Simulation summary

HSE06 ΔSCF on r2SCAN geometries gives a Zn atom (with a share of the trapped electrons; neighbours O at 2.01, 2.01 and 2.22 Å; nearest metal Ga at 2.48 Å; 3.75 Å from the defect) at interstitial H (charge -1; as a hydroxyl; nearest metals Ga at 2.4 Å, Ga at 2.5 Å, Zn at 2.8 Å, Ga at 2.9 Å and Ga at 3.1 Å) in am-InGaZnO4 (remark: not checked against measurements; a learned potential made the glass; metals trap two of the electrons, and in HSE06 such forms are almost never as stable as charge +1; without the cell's charged background, about 0.2 eV higher per unit of positive charge) a Zn 2p core-level binding energy shift relative to the Zn average in the defect-free film of 0.02 eV.